Computed values

B occupying an interfacial Si site in the coincidence-matched Si-terminated CoSi2(111)/Ta-terminated WC-type TaN(0001) heterostructure, substituting on the most compressed Si site, one solute atom per 0.86 nm², matched at 7:12 surface cells, rotated by 10.9°, TaN strained by -2.2% and -2.2% by r2SCAN (remark: not checked against measurements; an idealized interface, with no sites tried inside the TaN) => impurity segregation energy with respect to a substitutional lattice site in bulk CoSi2 (negative if bound) -1.40 eV
Cu_Co at the Σ11 (113)[1-10] symmetric tilt grain boundary in CaF2-type CoSi2, one solute atom per 0.94 nm² by RPBE (remark: not checked against measurements) => segregation energy at the most stable site, relative to a substitutional site in bulk CoSi2 (negative = favorable segregation) -0.08 eV
P substituting for Si at the coincidence interface of Si-terminated CoSi2(111) with β-Si3N4(0001), one solute atom per 0.49 nm², matched at 4:1 surface cells, rotated by 0°, Si3N4 strained by -1.2% and -1.2% by PBEsol (remark: not checked against measurements; an idealized interface, with no sites tried inside the Si3N4) => segregation energy at the most stable site, relative to a substitutional site in bulk CoSi2 (negative = favorable segregation) 0.00 eV
Co (Si site) at the Si-term. CoSi2(111)/Si-term. 3C-SiC(111) coincidence interface, substituting for Si 0.4 Å from the interface plane, one antisite atom per 1.10 nm², matched at 9:13 surface cells, rotated by 13.9°, SiC strained by 1.5% and 1.5% by r2SCAN (remark: not checked against measurements; an idealized interface, with no sites tried inside the SiC) => impurity segregation energy with respect to a substitutional lattice site in bulk CoSi2 (negative if bound) -0.05 eV